Simulation summary

Q: What does HSE06+D3(BJ) give for a free-standing 2D crystal of ordered GaTe0.5S0.5 (space group P63mc, no. 186) (4-layer) (remark: doubtful)?
A: The E_vac − E_CBM is 3.6 eV.

Task: estimate the GGA-PBEsol result for a free-standing 2D crystal of ordered HfS1.5Se0.5.
Answer: E_vac − E_CBM 5.1 eV

Task: estimate the AM05 result for the (10-10) surface of Tl2ZrF6 (space group P-3m1) (10.5 Å film).
Answer: E_vac − E_CBM 1.9 eV

Q: What does MS-PBEl give for the CrMg2SrN4 (010) surface (space group Pmn21, no. 31) (11.2 Å slab)?
A: The E_vac − E_CBM is 2.3 eV.

Task: estimate the r²SCAN result for the CsBr2 (110) surface (space group I4/mmm, no. 139) (10.3 Å slab).
Answer: E_vac − E_CBM 3.6 eV

Task: estimate the GGA-PBEsol result for the (010) surface of GeSi5 (space group P21/m) (3.9 Å film, hydrogen-capped).
Answer: E_vac − E_CBM 3.0 eV

Task: estimate the N12-SX result for a (110) slab of NaO (sodium peroxide) (space group Cmce, no. 64) (6.4 Å slab).
Answer: E_vac − E_CBM 1.1 eV

Q: What does GGA-PBEsol give for the CsAsH2 (010) surface (space group Cm, no. 8) (14.8 Å slab)?
A: The E_vac − E_CBM is 1.7 eV.

Task: estimate the r²SCAN result for the PbSr3Te4 (110) surface (space group P4/mmm, no. 123) (6.6 Å slab).
Answer: E_vac − E_CBM 2.7 eV

Q: What does GGA-PBEsol give for the ordered Mg0.5Zn0.5S0.5Se0.5 (11-20) surface (space group R3m, no. 160) (8.0 Å slab)?
A: The E_vac − E_CBM is 3.6 eV.

Task: estimate the HSE result for the (010) surface of In2B2As3Sb (space group Cm) (9.3 Å film).
Answer: E_vac − E_CBM 4.1 eV

Q: What does TASK give for a free-standing 2D crystal of PdLi2Br6 (space group P-31m, no. 162) (4-layer)?
A: The E_vac − E_CBM is 5.9 eV.

Q: What does PBEsol+D3(BJ) give for the (110) surface of K4AgCl5 (space group I4) (13.5 Å film)?
A: The E_vac − E_CBM is 1.4 eV.

Task: estimate the GGA-PBEsol result for the (11-20) surface of CaZnPH (space group R-3m) (4.0 Å film).
Answer: E_vac − E_CBM 2.6 eV

Task: estimate the r²SCAN result for the (110) surface of RbKNaSb (space group F-43m) (14.4 Å film).
Answer: E_vac − E_CBM 1.5 eV

Task: estimate the HSE result for the GaZn2AgS4 (100) surface (space group I-42m, no. 121) (5.5 Å slab).
Answer: E_vac − E_CBM 4.1 eV

Q: What does PBEsol+D3(BJ) give for a (11-20) slab of ZnSiO3 (zinc metasilicate) (space group R3m, no. 160) (11.0 Å slab)?
A: The E_vac − E_CBM is 4.0 eV.

Q: What does GGA-PBEsol give for the FrICl2 (10-10) surface (space group R-3m, no. 166) (10.9 Å slab)?
A: The E_vac − E_CBM is 3.6 eV.

Task: estimate the r²SCAN result for the (100) surface of Cd2HgTe3 (space group Pmn21) (9.2 Å film).
Answer: E_vac − E_CBM 3.9 eV

Q: What does r²SCAN give for the (100) surface of RaPo3 (space group P4/mbm) (4.1 Å film)?
A: The E_vac − E_CBM is 3.7 eV.

Task: estimate the LDA result for the (010) surface of Ca2CdAsBi (space group Cmc21) (8.1 Å film).
Answer: E_vac − E_CBM 2.4 eV

Q: What does HSEsol give for the RuRb2Cl5Br (100) surface (space group I4mm, no. 107) (3.5 Å slab)?
A: The E_vac − E_CBM is 5.2 eV.

Q: What does GGA-PBEsol give for the ZnCaAs (010) surface (space group C2/m, no. 12) (12.6 Å slab)?
A: The E_vac − E_CBM is 3.0 eV.

Task: estimate the GGA-PBEsol result for the AuCaSb (10-10) surface (space group P63mc, no. 186) (12.1 Å slab).
Answer: E_vac − E_CBM 3.9 eV

Q: What does PBEsol+D3 give for the (100) surface of Cs2SnCl3Br (space group I4mm) (8.2 Å film)?
A: The E_vac − E_CBM is 2.4 eV.

Task: estimate the GGA-PBEsol result for a (100) film of Rb2CdF2Cl2 (about 9 Å thick (on the ordered crystal's own axes), with Hg for the outermost Cd).
Answer: E_vac − E_CBM 2.7 eV

Q: What does r²SCAN give for the ordered AlP0.2Sb0.8 (11-20) surface (space group R3m, no. 160) (4.3 Å slab)?
A: The E_vac − E_CBM is 3.7 eV.

Q: What does LDA give for the Bi2CaO4 (010) surface (space group Fdd2, no. 43) (14.9 Å slab)?
A: The E_vac − E_CBM is 3.2 eV.

Q: What does HISS give for the (11-20) surface of CoOsF6 (space group R-3) (10.4 Å film)?
A: The E_vac − E_CBM is 6.2 eV.

Q: What does LDA give for the ordered Ga0.6Al0.4P0.8Sb0.2 (11-20) surface (space group R3m, no. 160) (3.9 Å slab)?
A: The E_vac − E_CBM is 3.9 eV.

Q: What does TASK give for a film, in (110) orientation, of AuBa2P (roughly 8 angstroms thick, using the ordered phase's crystallographic axes, outermost phosphorus atoms replaced by arsenic)?
A: The E_vac − E_CBM is 1.6 eV.

Q: What does GGA-PBEsol give for the ordered AgCl0.5Br0.5 (010) surface (space group Fmm2, no. 42) (17.7 Å slab)?
A: The E_vac − E_CBM is 4.6 eV.